Calculated properties

gas-phase ion-pair formation e⁻ + MoMeCl4 → MoMeCl3⁺ + Cl⁻ + e⁻ by CCSD(T)//ωB97X-D3(BJ) (remark: not checked against measurements; some of this molecule's thresholds have a large triples correction) -> 0 K thermochemical limit for the reaction 7.05 eV
F⁺ fragment ion production via e⁻ + MoHF3 → MoHF2 + F⁺ + 2e⁻ in the gas phase by r2SCAN-D4//ωB97X-D3(BJ) (remark: not checked against measurements) -> 0 K thermochemical limit for the reaction 22.88 eV
gas-phase ion-pair formation e⁻ + CF3C≡CH → CF2CCH⁺ + F⁻ + e⁻, parent molecule: 3,3,3-trifluoropropyne by ωB97M-V//ωB97X-D3(BJ) (remark: not checked against measurements) -> 0 K thermochemical limit for the reaction 9.77 eV
gas-phase dissociative electron attachment e⁻ + SiH2F(NsBu2) → SiH2F + NsBu2⁻ by PBE0-D3(BJ)//ωB97X-D3(BJ) (remark: not checked against measurements) -> 0 K thermochemical limit for the reaction 3.24 eV
the gas-phase dissociative electron attachment e⁻ + GeH3(NEt2) → GeH2(NEt2)⁻ + H by PBE0-D3(BJ)//ωB97X-D3(BJ) (remark: not checked against measurements) -> 0 K thermochemical limit for the reaction 1.76 eV
gas-phase electron–GeF(NH2)3 collision process yielding the Ge(NH2)3⁺ fragment ion, a neutral F atom and 2 free electrons by CCSD(T)//ωB97X-D3(BJ) (remark: not checked against measurements) -> 0 K thermochemical limit for the reaction 11.73 eV
the gas-phase dissociative ionization e⁻ + IrMe(CO) → IrMe⁺ + CO + 2 e⁻ by r2SCAN-D4//ωB97X-D3(BJ) (remark: not checked against measurements; includes a large, rough spin-orbit shift) -> 0 K thermochemical limit for the reaction 10.91 eV
gas-phase dissociative electron attachment e⁻ + InH3(SMe2) → InH2(SMe2) + H⁻ by B2GP-PLYP-D3(BJ)//ωB97X-D3(BJ) (remark: not checked against measurements) -> 0 K thermochemical limit for the reaction 2.54 eV